Compound & Space group & Theory & Energy of formation [eV/atom] \\
\hline
BeZn3Se4 & P-43m & PBEsol & -0.69 \\